Computed values

With DFT (LDA), we obtain for zb-Zn₀.₆₇Mg₀.₃₃O:Ca with Ca on 16.7% of cation sites (0 GPa, Zn₂₄Mg₁₆Ca₈O₄₈ quasirandom supercell, single configuration) (remark: the same calculation in HSE06 missed its lab check) a theoretical band gap (counting any defect levels) of 1.86 eV.
Calculations on Cr-doped wurtzite GaN with Cr on 4.17% of cation sites (stress-free, single Ga₄₆Cr₂N₄₈ special quasirandom structure, collective polarization reversal through the hexagonal-BN-like intermediate) with HSE06 on r2SCAN+rVV10 geometries yield a theoretical band gap (at the transition state) of 2.48 eV.
With HSE06 on r2SCAN+rVV10 geometries, we obtain for wurtzite AlN with Ca on 16.7% of the cation sites and Hf on 16.7% of the cation sites ((0001) film at -1% biaxial strain, one quasi-random Al32Ca8Hf8N48 cell, uniform polarization reversal through the layered hexagonal structure) a theoretical band gap (at the transition state) of 2.02 eV.
With DFT (LDA), we obtain for an antiparallel bilayer of Bi2Se3 in AbCaB CbAcB stacking (sites lettered from the bottom, anions in capitals) (remark: not checked against measurements) a theoretical band gap of 0.42 eV.